Calculated properties

According to GW (G0W0@LDA), tetragonal PbTiO3 (P4mm) has a computed minimum direct energy gap of 3.770 eV.
According to HSE06@PBE, α-LiAlO$_{2}$ ([1$\bar{1}$00] axis strained uniaxially by +0.8%) has a computed minimum direct energy gap of 7.968 eV.
According to GLLB-SC, Ge$_{3}$SiO$_{8}$ (C2/m) ([001] axis strained uniaxially by -2.4%) has a computed minimum direct energy gap of 4.591 eV.
According to GFN1-xTB (tight binding), GeSi3 (P3m1) (+2% biaxial strain in the (10-10) plane, other dimensions held) has a computed minimum direct energy gap of 0.655 eV.
According to LDA, NaSbN$_{2}$ (R$\bar{3}$m) has a computed minimum direct energy gap of 1.912 eV.
At the PBE0@PBE level, Mo$_{2}$SSe$_{2}$Te (P3m1) ((0001)-plane biaxial strain: -1.6%) shows a computed minimum direct energy gap of 2.252 eV.
According to GW (G0W0@PBE), AgCuCl$_{2}$ (P4/mmm) has a computed minimum direct energy gap of 1.952 eV.
At the HSE06@PBE level, CaBaZr$_{2}$O$_{6}$ (P4/mmm) shows a computed minimum direct energy gap of 5.459 eV.